{"formula": "cubic CsVN2", "sg": "Fd-3m", "xc": "rev-vdW-DF2", "largest normal-mode wavenumber at the simulation cell's Brillouin-zone center [1/cm]": 1006}
{"formula": "elpasolite Cs2NaLuF6", "xc": "r2SCAN", "largest normal-mode wavenumber at the simulation cell's Brillouin-zone center [1/cm]": 479.0}
{"formula": "triclinic RbAsCl3F", "sg": "P1", "xc": "PBEsol", "largest normal-mode wavenumber at the simulation cell's Brillouin-zone center [1/cm]": 622.3, "excess enthalpy over a mechanical mixture of C2 RbAsF4 and C2 RbAsCl4 [meV per atom]": 0.913}
{"formula": "monoclinic ZrPtS4", "sg": "C2/m", "xc": "rVV10", "largest normal-mode wavenumber at the simulation cell's Brillouin-zone center [1/cm]": 329.2}
{"formula": "SrAg3Al2", "sg": "P6/mmm", "xc": "MACE-MPA-0 (machine-learned potential)", "largest normal-mode wavenumber at the simulation cell's Brillouin-zone center [1/cm]": 253.9}
{"formula": "cubic TaCoGe", "sg": "F-43m", "xc": "LDA", "largest normal-mode wavenumber at the simulation cell's Brillouin-zone center [1/cm]": 326.3}
{"formula": "Cd2TeS", "sg": "P-4m2", "xc": "r2SCAN", "largest normal-mode wavenumber at the simulation cell's Brillouin-zone center [1/cm]": 249.9, "excess enthalpy over a mechanical mixture of F-43m CdTe and F-43m CdS [meV per atom]": 39.44}
{"formula": "monoclinic InGa2AlN2P2", "sg": "Pm", "xc": "r2SCAN", "largest normal-mode wavenumber at the simulation cell's Brillouin-zone center [1/cm]": 523.8, "excess enthalpy over a mechanical mixture of Amm2 Ga3AlN2P2 and Amm2 In3AlN2P2 [meV per atom]": 15.11}
{"formula": "tetragonal TiSnO4", "sg": "I-4m2", "case": "periodic 1/1 multilayer", "xc": "r2SCAN", "largest normal-mode wavenumber at the simulation cell's Brillouin-zone center [1/cm]": 783.7}
{"formula": "tetragonal MgZn5Y4Mn2", "sg": "I4mm", "xc": "PET-OMat-S (machine-learned potential)", "largest normal-mode wavenumber at the simulation cell's Brillouin-zone center [1/cm]": 273.1}
{"formula": "orthorhombic Ca3SeSi3", "sg": "Cmmm", "xc": "SevenNet-l3i5 (machine-learned potential)", "largest normal-mode wavenumber at the simulation cell's Brillouin-zone center [1/cm]": 587.0}
{"formula": "Pb3Sn3Se2S4", "sg": "P1", "xc": "rVV10", "largest normal-mode wavenumber at the simulation cell's Brillouin-zone center [1/cm]": 214.0, "excess enthalpy over a mechanical mixture of R3m PbSnSe2 and R3m PbSnS2 [meV per atom]": 4.520}